Simulation summary

r2SCAN predicts that Al₄IrRh₃ [Pmmm] has a heat of formation of -1.1 eV per atom. r2SCAN+rVV10 predicts that InSbBr₆ [C2] has an energy above the hull (EAH) of 15 meV atom⁻¹, a cohesive energy Ec of 2.61 eV per atom, a crystal density of 4.60 g cm⁻³ and a formation energy E_f calculated with spin–orbit coupling (SOC) of -0.812 eV per atom. r2SCAN + SOC gives Sr2BiI [R-3m] a r2SCAN band gap with spin-orbit coupling of 0.83 eV. r2SCAN+U predicts that LaFe4Cm3O12 [Pm] has a mean Bader effective charge QB of La of 2.15 e, a mean Bader effective charge QB of Fe of 1.89 e, an average Bader charge of Cm of 2.13 e and a mean Bader effective charge QB of O of -1.34 e. r2SCAN predicts that Ga₄Sc₂La [Immm] has a heat of formation of -0.7 eV per atom. HSE06 gives GaTaP₂O₁₂S [Cc] a computed minimum direct band gap of 5.18 eV, a computed E_gap with SO coupling of 5.13 eV and a computed smallest direct gap including spin–orbit coupling (SOC) of 5.13 eV. r2SCAN+rVV10 predicts that C₄H₉NO₃ [P2₁2₁2₁] has a C 2p electron count per atom (filled states) of 2.5, a mean energy of the filled carbon 2p states measured from the valence band edge of -4.68 eV, a H 1s electron count per atom (filled states) of 0.6, a mean energy of the filled hydrogen 1s states measured from the valence band edge of -5.25 eV, an O 2p electron count per atom (filled states) of 4.7 and a mean energy of the filled oxygen 2p states measured from the valence band edge of -2.68 eV. r2SCAN gives Cu₂YLiP₂ [P3̄m1] a R(450 nm) of 42 %, a R(550 nm) of 41 %, a R(633 nm) of 44 % and a R(650 nm) of 45 %. HSE06 predicts that RuNd₃O₇ [Amm2] (remark: 4f levels left out) has a computed bandgap of 2.5 eV. r2SCAN gives ZrFePt6 [P4/mmm] a 4d-projected local density of states at the Fermi level per eV per zirconium atom of 0.13, a 3d-projected local density of states at the Fermi level per eV per iron atom of 0.38 and a 5d-projected local density of states at the Fermi level per eV per platinum atom of 0.52. r2SCAN+rVV10 predicts that K2TiSnCl8 [P2/m] has a K 3p electron count per atom (filled states) of 6.0, a mean energy of the filled potassium 3p states measured from the valence band edge of -12.78 eV, a Ti 3d electron count per atom (filled states) of 2.4, a Sn 5s electron count per atom (filled states) of 1.9, a mean energy of the filled tin 5s states measured from the valence band edge of -4.88 eV and a Sn 5p electron count per atom (filled states) of 1.3. r2SCAN predicts that the 193Ir Mössbauer spectrum of BaIrIn4 [Pmma] has an isomeric shift of iridium referred to Ir metal of -0.46 mm/s.